Calculations on AuSr<sub>6</sub>As<sub>2</sub>N [P2<sub>1</sub>/c] with r²SCAN+rVV10 yield a nearest neighbours (Sr–N) of 2.56 Å, a nearest neighbours (Sr–Au) of 3.08 Å and a nearest neighbours (Sr–As) of 3.10 Å.